Simulation summary

Crystal; Symmetry; System; Functional; Remark; Result
Hf5Zr3C8; P3m1; neutral Zr vacancy (site 2 of 3), 48-atom cell, from the pure elements; GGA-PBEsol; -; formation enthalpy 8.44 eV
(010) orthorhombic SrPdNiGa5 surface; Imm2, No. 44; 7.1 Å film; r2SCAN meta-GGA; -; surface formation energy 1.13 J m-2
trigonal Nb4VC2N3; P3m1, No. 156; vanadium-site Co, 1 in 4; DFT-LDA; -; "density of states within about 0.4 eV of the Fermi energy 0.425 states/eV per atom; spin polarization near EF -0.02 %; maximum atom-resolved spin moment 0.164 Bohr magnetons"
macedonite (PbTiO3); -; Ti-site vanadium, 25% V; PBEsol+DMFT; -; "long-time d-shell moment in the paramagnet (maximum over sites) 0.989 Bohr magnetons; maximum equal-time d-shell moment 1.592 Bohr magnetons"
Pb6SbSnS8; P1; close pair; r2SCAN meta-GGA; doubtful: it includes the strain energy of another functional's geometry; defect pairing energy (negative when pairing is favourable) 0.126 eV
tetragonal Mn2Fe4Ga2C; P4/mmm, No. 123; -; HSE06 hybrid DFT; -; "density of states within about 0.4 eV of the Fermi energy 0.257 states/eV per atom; spin polarization near EF -30.44 %; GH 58.38 GPa; VRH-averaged elastic modulus E 146.9 GPa; C11 227.9 GPa; C12 12.18 GPa"
orthorhombic InBiTe; Pnma, No. 62; -; r2SCAN meta-GGA; -; E_f -0.32 eV per atom
Mg2ZrRh; P4mm; -; DFT-LDA; -; density of states within about 0.4 eV of the Fermi energy 0.714 states/eV per atom
orthorhombic K2PtSb2; Cmcm, No. 63; -; GGA-PBEsol; -; "GH 9.26 GPa; VRH-averaged elastic modulus E 23.95 GPa; Poisson's ratio from the Hill-averaged bulk and shear moduli 0.294; aggregate compressional wave velocity VP 2.425 km/s; transverse sound velocity vt of the polycrystalline aggregate 1.311 km/s; Debye temperature from elastic constants 137.4 K"
MgYAg6; C2/m; Lu substituting for Y, 1 in 4; GGA-PBEsol; -; density of states within about 0.4 eV of the Fermi energy 0.377 states/eV per atom
Sn3PtS8; P-3m1; -; rVV10; -; "hole eff. mass (directional harmonic avg.) 0.437 mₑ; GH 24.32 GPa; VRH-averaged elastic modulus E 60.91 GPa; C11 133.9 GPa; C12 36.40 GPa; C13 19.91 GPa"
(110) tetragonal TiNi2Cu surface; P4/mmm, No. 123; 6.4 Å film; vdW-DF3-opt1; -; density of states within about 0.2 eV of the Fermi energy 0.481 states/eV per atom
CdHg6SeTeS5; Cm; -; r2SCAN meta-GGA; -; "GH 14.16 GPa; VRH-averaged elastic modulus E 39.04 GPa; ΔE_mix vs. Imm2 CdHg6SeTe6 and Imm2 CdHg6SeS6 6.928 meV/atom; Poisson's ratio from the Hill-averaged bulk and shear moduli 0.378; aggregate compressional wave velocity VP 3.162 km/s; transverse sound velocity vt of the polycrystalline aggregate 1.400 km/s"
6R-TaSe2; -; Ta-site Cr (site 1 of 2), 1 in 8; GGA-PBEsol; doubtful: it includes the strain energy of another functional's geometry; ΔE_sub 0.87 eV
(311) L12 YbAl3 surface; -; 7.6 Å film; PET-OMat-S (machine-learned potential); -; surface formation energy 1.31 J m-2
(10-11) trigonal CaZn2Bi2 surface; P-3m1, No. 164; 10.4 Å film; GGA-PBEsol; -; ionization energy 4.02 eV